2H beta-gallium selenide, Ge incorporated on the Se sublattice, 1 of 16 replaced
functional: HLE16
calculated gap between filled and empty levels: 0.779 eV

orthorhombic KTl (space group Cmce), neutral Tl vacancy (4-fold site), 24-atom supercell
functional: WC
calculated gap between filled and empty levels: 0.000 eV

In3PAsSb (space group P-4m2), neutral P interstitial, 24-atom cell
functional: hybrid DFT (HSE06)
calculated gap between filled and empty levels: 0.000 eV

CdGaSbS (space group R3m), Pb substituting for Ga, 1 in 7
functional: vdW-DF3-opt2
calculated gap between filled and empty levels: 0.000 eV

open-framework Si (Si24) (space group Cmcm), Ir substituting for Si (site 3 of 3), 1 in 60
functional: optB86b-vdW
remark: doubtful: the moment doesn't fit the electron count, so bands are partly filled on this k-mesh
calculated gap between filled and empty levels: 0.000 eV

monoclinic MgCd₃Te₄ (space group Cm), Ga incorporated on the Cd sublattice (site 2 of 3), 1 of 12 replaced
functional: hybrid DFT (HSE06)
calculated gap between filled and empty levels: 0.000 eV

triclinic barium zinc pyrophosphate (space group P1̄), Sb incorporated on the Zn sublattice, 1 of 4 replaced
functional: DFT (PBEsol)
calculated gap between filled and empty levels: 0.939 eV

orthorhombic SnSi₂Ge₃ (space group Pmm2), neutral antisite Ge on the Sn sublattice (site 1 of 2), 24-atom supercell
functional: DFT (r2SCAN)
calculated gap between filled and empty levels: 0.200 eV